First-principles data

β-phase ZrF4(100), reaction Zr* + F* + Hdmae(g) → Zr(dmae)* + HF(g) (dmae = 2-dimethylaminoethoxide) at a top Zr atom (originally bonded to 6 F), A = 1.54 nm² per surface cell
functional: ωB97M-V//r²SCAN+rVV10
remark: not checked against measurements
reaction energy for uptake of the ligand: -1.16 eV

GaF3(01-12) at its fivefold site, reaction Ga(HCOO)2* + F* + HCOOH(g) → Ga(HCOO)3* + HF(g) at a top Ga atom (originally bonded to 5 F), 2.01 nm² cell
functional: RPBE//r²SCAN+rVV10
remark: not checked against measurements; a state may be metastable
reaction energy for uptake of the ligand: 1.13 eV

MgF2(110) slab, reaction Mg* + F* + H2(g) → MgH* + HF(g) at a top Mg atom (originally bonded to 5 F), A = 1.58 nm² per surface cell
functional: r²SCAN+rVV10
remark: not checked against measurements; a state may be metastable
reaction energy for uptake of the ligand: 2.60 eV

InF3(01-12) slab, reaction In(CH3)* + F* + CH4(g) → In(CH3)2* + HF(g) at a top In atom (originally bonded to 6 F), A = 1.17 nm² per surface cell
functional: ωB97M-V//r²SCAN+rVV10
remark: not checked against measurements; a state may be metastable
reaction energy for uptake of the ligand: 1.77 eV

SnF4(001) slab, reaction Sn* + F* + H(Me2amd)(g) → Sn(Me2amd)* + HF(g) (Me2amd = N,N'-dimethylacetamidinate) at a top Sn atom (originally bonded to 6 F), A = 1.65 nm² per surface cell
functional: rev-vdW-DF2//r²SCAN+rVV10
remark: not checked against measurements
reaction energy for uptake of the ligand: -0.76 eV

F-covered bixbyite In2O3(111) with 3.4 F atoms per nm², reaction In* + F* + HI(g) → InI* + HF(g) at a top In atom (originally bonded to 3 O and 3 F), A = 1.78 nm² per surface cell
functional: HSE06-D3(BJ)//r²SCAN+rVV10
remark: not checked against measurements
reaction energy for uptake of the ligand: -0.97 eV

fluorinated alpha-Al2O3(0001), 15.3 F/nm², reaction Al(C2H5)2* + F* + C2H6(g) → Al(C2H5)3* + HF(g) at a top Al atom (originally bonded to 3 O and 3 F), A = 1.37 nm² per surface cell
functional: rev-vdW-DF2//r²SCAN+rVV10
remark: not checked against measurements
reaction energy for uptake of the ligand: 2.75 eV

m-ZrO2(-111) fluorinated to 18.0 F per nm², reaction Zr* + F* + HNMe2(g) → Zr(NMe2)* + HF(g) at a top Zr atom (originally bonded to already come out onto the surface, 6.4 Å from its site, and has 6 F), 1.33 nm² cell of a rebuilt version of the surface
functional: RPBE//r²SCAN+rVV10
remark: not checked against measurements; includes a rearrangement of the surface; the surface has many rebuilt forms, and lower ones may exist; the surface is metastable, as it has a lower form
reaction energy for uptake of the ligand: 1.72 eV

HfF4(100) slab, reaction Hf* + F* + HBr(g) → HfBr* + HF(g) at a top Hf atom (originally bonded to 6 F), A = 1.52 nm² per surface cell
functional: RPBE//r²SCAN+rVV10
remark: not checked against measurements
reaction energy for uptake of the ligand: 0.40 eV

fivefold-coordinated site on the α-AlF3 (01-12) surface, reaction Al* + F* + SiI4(g) → AlI* + SiFI3(g) at a top Al atom (originally bonded to 5 F), A = 1.92 nm² per surface cell
functional: HSE06-D3(BJ)//r²SCAN+rVV10
remark: not checked against measurements; a state may be metastable
reaction energy for uptake of the ligand: 0.58 eV

NiCl2(10-14) slab, reaction Ni* + Cl* + CH3SH(g) → Ni(SCH3)* + HCl(g) at a top Ni atom (originally bonded to 5 Cl), A = 1.44 nm² per surface cell
functional: rev-vdW-DF2//r²SCAN+rVV10
remark: not checked against measurements
reaction energy for uptake of the ligand: -0.15 eV

fluorinated wz-ZnO(10-10), 11.9 F nm⁻², reaction Zn* + pyridine(g) → Zn(py)* (py = pyridine) at a top Zn atom (originally bonded to 4 F and 1 O), A = 1.34 nm² per surface cell
functional: rev-vdW-DF2//r²SCAN+rVV10
remark: not checked against measurements; a state may be metastable; the surface is metastable, as it has a lower form
reaction energy for uptake of the ligand: -1.01 eV

clean MgO(100) surface, reaction Mg* + Hacac(g) → Mg(acac)* + H* (on O) at a top Mg atom (originally bonded to 5 O), A = 1.41 nm² per surface cell
functional: rev-vdW-DF2//r²SCAN+rVV10
remark: not checked against measurements
reaction energy for uptake of the ligand: -1.14 eV

YF3(010) slab, reaction Y* + F* + HCOOH(g) → Y(HCOO)* + HF(g) at a top Y atom (originally bonded to 8 F), A = 1.66 nm² per surface cell
functional: ωB97M-V//r²SCAN+rVV10
remark: not checked against measurements
reaction energy for uptake of the ligand: -0.16 eV

fluorinated anatase TiO2(101) with an F coverage of 10.3 nm⁻², reaction Ti* + F* + HCl(g) → TiCl* + HF(g) at a top Ti atom (originally bonded to 4 O and 2 F), A = 1.16 nm² per surface cell
functional: RPBE//r²SCAN+rVV10
remark: not checked against measurements
reaction energy for uptake of the ligand: 0.31 eV

clean bixbyite Y2O3(111), reaction YCl3* + NH3(g) → YCl3(NH3)* at a top Y atom (originally bonded to 5 O), A = 1.94 nm² per surface cell
functional: rev-vdW-DF2//r²SCAN+rVV10
remark: not checked against measurements; a state may be metastable
reaction energy for uptake of the ligand: -0.03 eV

β-ZrF4(100) with one added ZrF4 unit, reaction Zr(C2H5)* + F* + Zn(C2H5)2(g) → Zr(C2H5)2* + ZnF(C2H5)(g) at the added Zr atom (originally bonded to 6 F), 1.54 nm² cell
functional: RPBE//r²SCAN+rVV10
remark: not checked against measurements
reaction energy for uptake of the ligand: 1.35 eV

clean NiO(100) surface, reaction Ni* + Hhfac(g) → Ni(hfac)* + H* (on O) at a top Ni atom (originally bonded to 5 O), A = 1.38 nm² per surface cell
functional: rev-vdW-DF2//r²SCAN+rVV10
remark: not checked against measurements
reaction energy for uptake of the ligand: -1.32 eV

fluorinated rutile SnO2(110) (9.3 F/nm²), reaction Sn* + F* + CH4(g) → Sn(CH3)* + HF(g) at a top Sn atom (originally bonded to 5 O and 1 F), A = 1.29 nm² per surface cell
functional: ωB97M-V//r²SCAN+rVV10
remark: not checked against measurements; a state may be metastable; sensitive to the slab's thickness
reaction energy for uptake of the ligand: 0.43 eV

clean m-ZrO2(-111), reaction Zr(Me2amd)2* + H(Me2amd)(g) → Zr(Me2amd)3* + H* (on O) (Me2amd = N,N'-dimethylacetamidinate) at a top Zr atom (originally bonded to 6 O), A = 1.33 nm² per surface cell
functional: r²SCAN+rVV10
remark: not checked against measurements; a state may be metastable; crowded by its periodic images; the last uptake includes an O atom's return to its site
reaction energy for uptake of the ligand: -0.63 eV

am-HfO2 with 6.7 F per nm² of surface, reaction Hf(C2H5)2* + F* + C2H6(g) → Hf(C2H5)3* + HF(g) at a top Hf atom (originally bonded to 5 F and 1 O), A = 1.19 nm² per surface cell
functional: rev-vdW-DF2//r²SCAN+rVV10
remark: not checked against measurements; a state may be metastable; one patch of a glass that a learned potential made; the surface is metastable, as it has a lower form
reaction energy for uptake of the ligand: 2.78 eV

fluorinated β-phase Ga2O3(010) with 11.6 F per square nanometre, reaction Ga* + F* + H2(g) → GaH* + HF(g) at a top Ga atom (originally bonded to 3 F and 2 O), A = 1.37 nm² per surface cell
functional: r²SCAN+rVV10
remark: not checked against measurements; a state may be metastable; the surface is metastable, as it has a lower form
reaction energy for uptake of the ligand: 0.90 eV

fivefold site on the (100) surface of ScF3, reaction ScBr* + F* + SiBr4(g) → ScBr2* + SiFBr3(g) at a top Sc atom (originally bonded to 5 F), A = 1.62 nm² per surface cell
functional: ωB97M-V//r²SCAN+rVV10
remark: not checked against measurements; a state may be metastable
reaction energy for uptake of the ligand: -0.51 eV

α-cristobalite SiO2(101), θ(F) = 4.9 nm⁻², reaction Si* + F* + iPrOH(g) → Si(OiPr)* + HF(g) at a top Si atom (originally bonded to 3 O and 1 F), A = 1.63 nm² per surface cell
functional: RPBE//r²SCAN+rVV10
remark: not checked against measurements
reaction energy for uptake of the ligand: 0.55 eV

CdF2(111), reaction Cd* + F* + SiCl4(g) → CdCl* + SiFCl3(g) at a top Cd atom (originally bonded to 7 F), 1.50 nm² cell
functional: HSE06-D3(BJ)//r²SCAN+rVV10
remark: not checked against measurements
reaction energy for uptake of the ligand: -1.34 eV

CaF2(111), reaction Ca* + F* + HCl(g) → CaCl* + HF(g) at a top Ca atom (originally bonded to 7 F), 1.52 nm² cell
functional: r²SCAN+rVV10
remark: not checked against measurements
reaction energy for uptake of the ligand: -0.19 eV

LaF3(0001), reaction La* + F* + HCl(g) → LaCl* + HF(g) at a top La atom (originally bonded to 9 F), 1.33 nm² cell
functional: rev-vdW-DF2//r²SCAN+rVV10
remark: not checked against measurements
reaction energy for uptake of the ligand: -0.10 eV

AlOF (amorphous), reaction Al* + F* + Sn(acac)2(g) → Al(acac)* + SnF(acac)(g) at a top Al atom (originally bonded to 4 F and 2 O), 1.39 nm² cell of a rebuilt version of the surface
functional: HSE06-D3(BJ)//r²SCAN+rVV10
remark: not checked against measurements; one site of one small amorphous model
reaction energy for uptake of the ligand: -1.33 eV

Ir(111) with an adatom, reaction Ir(HCOO)2* + HCOOH(g) → Ir(HCOO)3* + 0.5 H2(g) at the added Ir atom (originally bonded to 3 Ir), 1.59 nm² cell
functional: RPBE//r²SCAN+rVV10
remark: not checked against measurements; a state may be metastable
reaction energy for uptake of the ligand: 0.08 eV

SrF2(111), reaction Sr(CH3)* + F* + Al(CH3)3(g) → Sr(CH3)2* + AlF(CH3)2(g) at a top Sr atom (originally bonded to 7 F), 1.29 nm² cell
functional: ωB97M-V//r²SCAN+rVV10
remark: not checked against measurements
reaction energy for uptake of the ligand: 1.03 eV